Simulation summary

Crystal	Space group	Case	Functional	Result
K4Cu3O2(BO3)	Pnma, #62	temperature: 300	r2SCAN+U	4-phonon to total scattering rate ratio τ_4ph⁻¹/τ_tot⁻¹ for heat-carrying modes (phonon BTE, r2SCAN+U, 300 K) 24.9 %; Λ_50 (r2SCAN+U phonon BTE, 300 K) 9.8 nm
CoCr(BO3)2	R-3, #148	temperature: 300	r2SCAN+U	4-phonon to total scattering rate ratio τ_4ph⁻¹/τ_tot⁻¹ for heat-carrying modes (phonon BTE, r2SCAN+U, 300 K) 2.1 %; Λ_50 (r2SCAN+U phonon BTE, 300 K) 77.5 nm
MoO2F	I4/m, #87	temperature: 300	r2SCAN+U	4-phonon to total scattering rate ratio τ_4ph⁻¹/τ_tot⁻¹ for heat-carrying modes (phonon BTE, r2SCAN+U, 300 K) 14.5 %; Λ_50 (r2SCAN+U phonon BTE, 300 K) 24.9 nm
MgNi3O4	Pm-3m, #221	temperature: 300, grain: 20	r2SCAN+U	4-phonon to total scattering rate ratio τ_4ph⁻¹/τ_tot⁻¹ for heat-carrying modes (phonon BTE, r2SCAN+U, 300 K) 6.2 %; Λ_50 (r2SCAN+U phonon BTE, 300 K) 453.7 nm
NaFe2Rh3O8	P4_332, #212	temperature: 300, grain: 50	r2SCAN+U	4-phonon to total scattering rate ratio τ_4ph⁻¹/τ_tot⁻¹ for heat-carrying modes (phonon BTE, r2SCAN+U, 300 K) 2.9 %; Λ_50 (r2SCAN+U phonon BTE, 300 K) 269.2 nm; r2SCAN+U lattice thermal conductivity at 300 K for a grain size of 50 nm, normalized to the bulk value 24 %
TlCuO	I4/m, #87	-	r2SCAN+U	4-phonon to total scattering rate ratio τ_4ph⁻¹/τ_tot⁻¹ for heat-carrying modes (phonon BTE, r2SCAN+U, 300 K) 28.0 %
rocksalt nickel oxide	-	temperature: 300	r2SCAN+U	4-phonon to total scattering rate ratio τ_4ph⁻¹/τ_tot⁻¹ for heat-carrying modes (phonon BTE, r2SCAN+U, 300 K) 9.1 %; Λ_50 (r2SCAN+U phonon BTE, 300 K) 161.2 nm
BaCu14O8	Pban, #50	-	r2SCAN+U	4-phonon to total scattering rate ratio τ_4ph⁻¹/τ_tot⁻¹ for heat-carrying modes (phonon BTE, r2SCAN+U, 300 K) 19.7 %
CaCo6O12	P-1, #2	temperature: 300	r2SCAN+U	4-phonon to total scattering rate ratio τ_4ph⁻¹/τ_tot⁻¹ for heat-carrying modes (phonon BTE, r2SCAN+U, 300 K) 4.5 %; Λ_50 (r2SCAN+U phonon BTE, 300 K) 43.5 nm
cupric oxide	P4_2/mmc, #131	temperature: 300	r2SCAN+U	4-phonon to total scattering rate ratio τ_4ph⁻¹/τ_tot⁻¹ for heat-carrying modes (phonon BTE, r2SCAN+U, 300 K) 9.5 %; Λ_50 (r2SCAN+U phonon BTE, 300 K) 79.5 nm; enhancement of lattice thermal conductivity by isotopic purification at 300 K (r2SCAN+U) 3.9 %
CuPtO2	Pmna, #53	temperature: 300	r2SCAN+U	4-phonon to total scattering rate ratio τ_4ph⁻¹/τ_tot⁻¹ for heat-carrying modes (phonon BTE, r2SCAN+U, 300 K) 14.3 %; Λ_50 (r2SCAN+U phonon BTE, 300 K) 193.4 nm; enhancement of lattice thermal conductivity by isotopic purification at 300 K (r2SCAN+U) 2.3 %
Ba4Mn3O10	Cmce, #64	temperature: 300	r2SCAN+U	4-phonon to total scattering rate ratio τ_4ph⁻¹/τ_tot⁻¹ for heat-carrying modes (phonon BTE, r2SCAN+U, 300 K) 8.0 %; Λ_50 (r2SCAN+U phonon BTE, 300 K) 29.2 nm
mcconnellite (cuprous chromite)	-	temperature: 300	r2SCAN+U	4-phonon to total scattering rate ratio τ_4ph⁻¹/τ_tot⁻¹ for heat-carrying modes (phonon BTE, r2SCAN+U, 300 K) 17.4 %; Λ_50 (r2SCAN+U phonon BTE, 300 K) 108.3 nm
Sm2VO5	Pnma, #62	temperature: 300	r2SCAN+U	4-phonon to total scattering rate ratio τ_4ph⁻¹/τ_tot⁻¹ for heat-carrying modes (phonon BTE, r2SCAN+U, 300 K) 3.9 %; Λ_50 (r2SCAN+U phonon BTE, 300 K) 73.5 nm
La2NiHfO6	P2_1/c, #14	temperature: 300	r2SCAN+U	4-phonon to total scattering rate ratio τ_4ph⁻¹/τ_tot⁻¹ for heat-carrying modes (phonon BTE, r2SCAN+U, 300 K) 5.1 %; Λ_50 (r2SCAN+U phonon BTE, 300 K) 48.1 nm
Zn3MnO4	I-42m, #121	temperature: 300	r2SCAN+U	4-phonon to total scattering rate ratio τ_4ph⁻¹/τ_tot⁻¹ for heat-carrying modes (phonon BTE, r2SCAN+U, 300 K) 15.4 %; Λ_50 (r2SCAN+U phonon BTE, 300 K) 106.3 nm; enhancement of lattice thermal conductivity by isotopic purification at 300 K (r2SCAN+U) 6.9 %
Fe3O2F4	P4_2/mnm, #136	temperature: 300, grain: 50	r2SCAN+U	4-phonon to total scattering rate ratio τ_4ph⁻¹/τ_tot⁻¹ for heat-carrying modes (phonon BTE, r2SCAN+U, 300 K) 6.8 %; Λ_50 (r2SCAN+U phonon BTE, 300 K) 21.1 nm; r2SCAN+U lattice thermal conductivity at 300 K for a grain size of 50 nm, normalized to the bulk value 64 %
Mg4VO5	R-3m, #166	temperature: 300	r2SCAN+U	4-phonon to total scattering rate ratio τ_4ph⁻¹/τ_tot⁻¹ for heat-carrying modes (phonon BTE, r2SCAN+U, 300 K) 9.0 %; Λ_50 (r2SCAN+U phonon BTE, 300 K) 24.7 nm; enhancement of lattice thermal conductivity by isotopic purification at 300 K (r2SCAN+U) 9.2 %
FeV2O6	C2/c, #15	temperature: 300	r2SCAN+U	4-phonon to total scattering rate ratio τ_4ph⁻¹/τ_tot⁻¹ for heat-carrying modes (phonon BTE, r2SCAN+U, 300 K) 21.7 %; Λ_50 (r2SCAN+U phonon BTE, 300 K) 5.6 nm
KFe2SbO6	R-3	temperature: 300	r2SCAN+U	4-phonon to total scattering rate ratio τ_4ph⁻¹/τ_tot⁻¹ for heat-carrying modes (phonon BTE, r2SCAN+U, 300 K) 10.9 %; Λ_50 (r2SCAN+U phonon BTE, 300 K) 22.4 nm
CrWO4	Cmmm, #65	temperature: 300	r2SCAN+U	4-phonon to total scattering rate ratio τ_4ph⁻¹/τ_tot⁻¹ for heat-carrying modes (phonon BTE, r2SCAN+U, 300 K) 2.8 %; Λ_50 (r2SCAN+U phonon BTE, 300 K) 70.9 nm
MoBO3	R-3c	temperature: 300	r2SCAN+U	4-phonon to total scattering rate ratio τ_4ph⁻¹/τ_tot⁻¹ for heat-carrying modes (phonon BTE, r2SCAN+U, 300 K) 3.2 %; Λ_50 (r2SCAN+U phonon BTE, 300 K) 94.6 nm
Ba6Ni5O15	R32	temperature: 300	r2SCAN+U	4-phonon to total scattering rate ratio τ_4ph⁻¹/τ_tot⁻¹ for heat-carrying modes (phonon BTE, r2SCAN+U, 300 K) 9.0 %; Λ_50 (r2SCAN+U phonon BTE, 300 K) 29.3 nm
molybdenum(III) oxide	R-3c, #167	temperature: 300	r2SCAN+U	4-phonon to total scattering rate ratio τ_4ph⁻¹/τ_tot⁻¹ for heat-carrying modes (phonon BTE, r2SCAN+U, 300 K) 2.1 %; Λ_50 (r2SCAN+U phonon BTE, 300 K) 103.7 nm
Pb2MoO4	P-42_1c, #114	temperature: 300	r2SCAN+U	4-phonon to total scattering rate ratio τ_4ph⁻¹/τ_tot⁻¹ for heat-carrying modes (phonon BTE, r2SCAN+U, 300 K) 13.7 %; Λ_50 (r2SCAN+U phonon BTE, 300 K) 47.2 nm
nickel dichromate	P-1, #2	temperature: 300	r2SCAN+U	4-phonon to total scattering rate ratio τ_4ph⁻¹/τ_tot⁻¹ for heat-carrying modes (phonon BTE, r2SCAN+U, 300 K) 38.3 %; Λ_50 (r2SCAN+U phonon BTE, 300 K) 10.5 nm